Simulation summary

CdZn<sub>2</sub>W<sub>3</sub>Ge<sub>6</sub> [#69] was studied in r²SCAN+SOC, where its density of electronic states g(E) within roughly 0.4 eV on either side of the Fermi level equals 0.571 states/eV per atom.
CuPtZr<sub>4</sub> [#123] was studied in r²SCAN-L, where its density of electronic states g(E) within roughly 0.4 eV on either side of the Fermi level equals 0.703 states/eV per atom.
WTa<sub>5</sub> [#12] was studied in optPBE-vdW, where its density of electronic states g(E) within roughly 0.4 eV on either side of the Fermi level equals 1.179 states/eV per atom.
Within PBEsol, Pt<sub>3</sub>Ir<sub>6</sub>ZrHf<sub>2</sub> [#12] is found to have a density of electronic states g(E) within roughly 0.4 eV on either side of the Fermi level of 0.512 states/eV per atom, a polycrystalline shear modulus in the Voigt-Reuss-Hill approximation of 172.5 GPa, a modulus of elasticity (Hill average) of 432.0 GPa, a highest zone-center phonon frequency of the computed cell of 218.1 1/cm, a formation energy referenced to the P4/mmm phases of ZrIr<sub>2</sub>Pt and HfIr<sub>2</sub>Pt of 0.386 meV atom⁻¹ and a Poisson's ratio ν<sub>H</sub> in the Hill approximation of 0.252.
Within WC, RhIrMnTa [#47] is found to have a density of electronic states g(E) within roughly 0.4 eV on either side of the Fermi level of 0.781 states/eV per atom, a spin polarisation in the vicinity of the Fermi level of -26.07 % and a maximum local spin moment of 2.140 μB.
Within r2SCAN, GaRu<sub>4</sub>Sr<sub>2</sub>GeAs<sub>2</sub> [#38] is found to have a density of electronic states g(E) within roughly 0.4 eV on either side of the Fermi level of 0.470 states/eV per atom, a highest zone-center phonon frequency of the computed cell of 279.1 1/cm and a formation energy referenced to the I4mm phases of SrRu<sub>2</sub>GeAs and SrRu<sub>2</sub>GaAs of -1.638 meV atom⁻¹.
Within PBEsol+SOC, V<sub>3</sub>Ti<sub>2</sub>S<sub>4</sub>Se<sub>6</sub> [#156] is found to have a density of electronic states g(E) within roughly 0.4 eV on either side of the Fermi level of 0.594 states/eV per atom, a maximum local spin moment of 1.046 μB and a max. abs. orbital moment on a single atom of 0.010 μB.
Within SCAN, SnAlRu<sub>2</sub> [#123] is found to have a density of electronic states g(E) within roughly 0.4 eV on either side of the Fermi level of 0.463 states/eV per atom.